crystal  system  theory  remark  result
N-doped amorphous In-Zn-O (one N_O, In:Zn = 1:1)  at an O site with original bond lengths of 1.87 and 1.95 Å (Zn–O) and 2.03 Å (In–O)  HISS  a learned potential made the glass; not checked against measurements, and a related check on crystals missed; a single hole may be bound too weakly; one site in one model  effective correlation energy U 0.63 eV
interstitial O atom in the vicinity of the a-HfO<sub>2</sub>/a-InGaZn<sub>4</sub>O<sub>7</sub> interface  2.8 Å into the amorphous InGaZn4O7 from interface 1, bonded to 1 In + 1 O + 1 Zn at charge +1, bonded to 1 Ga + 3 Zn at charge -2  r2SCAN  one site in one model; the defect moves or rebonds away from this site; its depth differs with its charge; the same calculation in HSE06 missed its lab check  defect effective U parameter centered on charge state 0 0.87 eV; defect effective U parameter centered on charge state -1 -0.19 eV
N on O's site in amorphous InGaZnO4 of low density (4.75 g/cm³)  mean over sites  r2SCAN  a learned potential made the glass; not checked against measurements, and a related check on crystals missed; a single hole may be bound too weakly  effective correlation energy U 0.66 eV
interstitial hydrogen near the Si(001)/SiO<sub>2</sub> interface (model 3)  site in a-SiO<sub>2</sub> at 5.6 Å from interface no. 1, bound to 1 O in the +1 state and to 1 Si in the -1 state  HSE06  one site in one model; a lower state of another sort isn't counted; its depth differs with its charge; this method missed its lab check  defect effective U parameter centered on charge state 0 -1.32 eV
STHs (O-O peroxide defect, q = +2) in a-In-Zn-O (In/Zn = 1/2)  on atoms within a few Å of an O site at the VBM, initial O–Zn bond lengths 1.87, 1.90 and 1.92 Å  HISS  a learned potential made the glass; not checked against measurements, and a related check on crystals missed; a single hole may be bound too weakly; one site in one model  effective correlation energy U -0.98 eV
interstitial H near the Si(001)/Si<sub>3</sub>N<sub>4</sub> interface  Δz = 0.2 Å into Si from interface 2, 1 N bonded in the +1 state, 1 Si in the -1 state  TASK  one site in one model; includes a wider rearrangement of the stack; its depth differs with its charge; the same calculation in HSE06 missed its lab check  defect effective U parameter centered on charge state 0 -3.23 eV
near-interface V_As at the cation-terminated In<sub>0.5</sub>Ga<sub>0.5</sub>As(001)/Al<sub>2</sub>O<sub>3</sub> interface  interface 2: lower cation-terminated In<sub>0.5</sub>Ga<sub>0.5</sub>As(001) against Al<sub>2</sub>O<sub>3</sub>, depth in In<sub>0.5</sub>Ga<sub>0.5</sub>As: 1.9 Å, nearest neighbors of site: 2 Ga + 2 In  TASK  one site in one model; the defect moves or rebonds away from this site; includes a wider rearrangement of the stack; the same calculation in HSE06 missed its lab check  defect effective U parameter centered on charge state -2 -0.75 eV
an interstitial O2 molecule in amorphous In-Ga oxide (In:Ga = 1:2)  at a site beside a void where it rests at charge 0 as a triplet O2 molecule, with O bonded to no metal, and O bonded to no metal  DD-PBE0  a learned potential made the glass; not checked against measurements, and a related check on crystals missed; one site in one model; includes a lasting rearrangement of the glass  effective correlation energy U 0.17 eV
interstitial O in amorphous In-Ga-Zn oxide (In:Ga:Zn = 1:4:1)  at a site where it rests at charge 0 as a peroxide ion, with O bonded to Ga at 1.85 Å, and O bonded to Ga at 1.87 Å, Ga at 2.26 Å  HSE06  a learned potential made the glass; not checked against measurements, and a related check on crystals missed; a single hole may be bound too weakly; one site in one model; includes a lasting rearrangement of the glass; a lower form of another sort isn't counted  effective correlation energy U -1.13 eV
a Si vacancy near the interface of SiO2 on the polar faces of 4H-SiC  0.7 Å into the 4H-SiC from interface 1, the Si face, (0001), of 4H-SiC against SiO2, at a site bonded to 3 C + 1 O  HSE06  one site in one model; not converged with the cell's size; this method missed its lab check  defect effective U parameter centered on charge state -3 0.62 eV
a-InGaZnO (In:Ga:Zn = 1:3:2) with one O atom replaced by N  at an O site with original bond lengths of 1.82 and 1.88 Å (Ga–O) and 1.94 Å (Zn–O)  HISS  a learned potential made the glass; not checked against measurements, and a related check on crystals missed; a single hole may be bound too weakly; one site in one model  effective correlation energy U 0.79 eV
interface-adjacent O vacancy in the Al<sub>2</sub>O<sub>3</sub>/4H-SiC(0001) heterostructure  interface 1 between 4H-SiC (Si face, (0001)) and amorphous Al<sub>2</sub>O<sub>3</sub>, 3.4 Å into the Al<sub>2</sub>O<sub>3</sub>, 3 Al nearest neighbours  TASK  one site in one model; includes a wider rearrangement of the stack; not converged with the cell's size; a lower structure may be missing; the same calculation in HSE06 missed its lab check  defect effective U parameter centered on charge state +1 -1.58 eV
interstitial H near the interface of HfO<sub>2</sub>/SiO<sub>2</sub> on Si(110)  2.7 Å into the amorphous SiO2 from interface 3, the second interface of SiO2 with HfO2, bonded to 1 O at charge +1, bonded to 2 Hf at charge -1  r2SCAN  one site in one model; its depth differs with its charge; the same calculation in HSE06 missed its lab check  defect effective U parameter centered on charge state 0 -4.88 eV
V_Ge near the fully strained Si<sub>0.75</sub>Ge<sub>0.25</sub>/Si(001) heterointerface  at a depth of 7.6 Å in the Si<sub>0.75</sub>Ge<sub>0.25</sub> from interface 1, with 2 Ge + 2 Si as nearest neighbors  r2SCAN  one site in one model; a nearby site is lower; a lower state of another sort isn't counted; the same calculation in HSE06 missed its lab check  defect effective U parameter centered on charge state -1 0.08 eV
N on O's site in amorphous In-Ga-Zn oxide (In:Ga:Zn = 5:1:6)  at an O site originally bonded to Zn at 1.94 Å, Zn at 1.97 Å, Zn at 2.03 Å, In at 2.10 Å  HISS  a learned potential made the glass; not checked against measurements, and a related check on crystals missed; a single hole may be bound too weakly; one site in one model  effective correlation energy U 0.11 eV
N-doped amorphous In-Zn-O (one N_O, In:Zn = 5:1)  O site, first coordination shell in the undefected structure: 3 In at 2.09, 2.14, 2.19 Å  HISS  a learned potential made the glass; not checked against measurements, and a related check on crystals missed; a single hole may be bound too weakly; one site in one model  effective correlation energy U -0.12 eV